With r²SCAN+SOC, we obtain for Si substituting for C in Hf4GaGeC2 (P-6m2) (1 in 8) a density of states N(E) averaged over approximately EF ± 0.4 eV of 0.326 states/eV per atom.
With PBEsol, we obtain for HfMo₂₃Ge₈ (I4̄m2) a density of states N(E) averaged over approximately EF ± 0.4 eV of 0.490 states/eV per atom.
Calculations on a neutral Co monovacancy (V_Co) (next to 6 Co and 6 Ir) in Ir₃Co₅ (I4/mmm) (calculated in a cell of 32 atoms) with PBEsol yield a density of states N(E) averaged over approximately EF ± 0.4 eV of 1.430 states/eV per atom, a spin polarization near the Fermi level of -13.05 %, a total magnetic moment per cell of 26.35 μB and a largest local magnetic moment (spin contribution) of 1.672 μB.
Calculations on Zn substituting for Ta (6-fold site) in TaN (P-62m) (1 in 18) with r²SCAN+SOC yield a density of states N(E) averaged over approximately EF ± 0.4 eV of 0.152 states/eV per atom.
Calculations on Co₃Pd₅ (P4/mmm) with PBEsol yield a density of states N(E) averaged over approximately EF ± 0.4 eV of 1.126 states/eV per atom, a spin polarization near the Fermi level of -66.11 % and a largest local magnetic moment (spin contribution) of 1.988 μB.
Calculations on Ti₄InN₂S (P6̄m2) with r2SCAN yield a density of states N(E) averaged over approximately EF ± 0.4 eV of 0.486 states/eV per atom.
Calculations on a substitutional In impurity at the Al site (In_Al) in Sr₃TiAl₂O₉ (P3̄m1) (substituted fraction x = 1/6) with HSE06 yield a density of states N(E) averaged over approximately EF ± 0.4 eV of 0.433 states/eV per atom.
Calculations on a neutral Ge monovacancy (V_Ge) (next to 4 Sn) in ordered Sn₀.₅Ge₀.₅ (P4̄m2) (calculated in a cell of 32 atoms) with EV93 yield a density of states N(E) averaged over approximately EF ± 0.4 eV of 0.216 states/eV per atom.
With r²SCAN+rVV10, we obtain for Mn substituting for Co in Y2CoNiB2N2 (P-4m2) (1 in 4) a density of states N(E) averaged over approximately EF ± 0.4 eV of 0.259 states/eV per atom.
With PBEsol, we obtain for a neutral Al monovacancy (V_Al) (11-fold site) in FeCo₂Al₈ (Immm) (calculated in a cell of 33 atoms) (remark: not the ground state) a density of states N(E) averaged over approximately EF ± 0.4 eV of 0.380 states/eV per atom, a spin polarization near the Fermi level of 0.19 %, a total magnetic moment per cell of 1.924 μB and a largest local magnetic moment (spin contribution) of 0.606 μB.
With BLYP, we obtain for IrPdNi₂Si₂ (P4mm) a density of states N(E) averaged over approximately EF ± 0.4 eV of 0.382 states/eV per atom.
With HSE06, we obtain for a neutral Sn monovacancy (V_Sn) in CuSnSb (P3m1) (calculated in a cell of 27 atoms) a density of states N(E) averaged over approximately EF ± 0.4 eV of 0.305 states/eV per atom.
With r²SCAN-L, we obtain for Zr₄NbAu₃ (P4/mmm) a density of states N(E) averaged over approximately EF ± 0.4 eV of 1.113 states/eV per atom.
With LDA, we obtain for Fe₂NiB (Pnma) a density of states N(E) averaged over approximately EF ± 0.4 eV of 0.921 states/eV per atom, a spin polarization near the Fermi level of -9.15 % and a largest local magnetic moment (spin contribution) of 1.788 μB.
With PBEsol, we obtain for a neutral P-on-Ru antisite defect (P_Ru) (11-fold site) in YRu₆P₄ (P6̄m2) (calculated in a cell of 33 atoms) a density of states N(E) averaged over approximately EF ± 0.4 eV of 0.416 states/eV per atom.
With HSE06, we obtain for Sr₂Pd₄AuGa₃ (P4̄m2) a density of states N(E) averaged over approximately EF ± 0.4 eV of 0.380 states/eV per atom.
With SCAN+rVV10, we obtain for a substitutional C impurity at the N site (C_N) in LaNiSiN (P4/nmm) (substituted fraction x = 1/8) a density of states N(E) averaged over approximately EF ± 0.4 eV of 0.444 states/eV per atom.
With PBEsol, we obtain for La2Pd4ZnAl3 (C222) a density of states N(E) averaged over approximately EF ± 0.4 eV of 0.701 states/eV per atom.
With PBEsol, we obtain for Ti2MoCr3 (P4/mmm) a density of states N(E) averaged over approximately EF ± 0.4 eV of 1.284 states/eV per atom.
Calculations on a substitutional Zn impurity at the Al site (Zn_Al) in HfRuCoAl (F4̄3m) (substituted fraction x = 1/8) with MS-PBEl yield a density of states N(E) averaged over approximately EF ± 0.4 eV of 0.311 states/eV per atom.
Calculations on a neutral Pt monovacancy (V_Pt) (next to 8 Mg and 4 Pt) in Mg₂ZrPt₃ (P4/mmm) (calculated in a cell of 24 atoms) with r2SCAN yield a density of states N(E) averaged over approximately EF ± 0.4 eV of 0.486 states/eV per atom.
Calculations on a neutral Al interstitial in ZrTa3Al2C2 (P3m1) (32-atom cell) with PBEsol yield a density of states N(E) averaged over approximately EF ± 0.4 eV of 0.300 states/eV per atom.
Calculations on a substitutional Ag impurity at the Cu site (Ag_Cu) (site 1 of 3) in Ru₂Co₃Cu₅ (P6̄m2) (Ag doping level: 20%) with HSEsol yield a density of states N(E) averaged over approximately EF ± 0.4 eV of 0.409 states/eV per atom, a spin polarization near the Fermi level of -26.64 %, a total magnetic moment per cell of 8.381 μB and a largest local magnetic moment (spin contribution) of 2.199 μB.
With r2SCAN, we obtain for Heusler Ni₂CuSn a density of states N(E) averaged over approximately EF ± 0.4 eV of 0.559 states/eV per atom.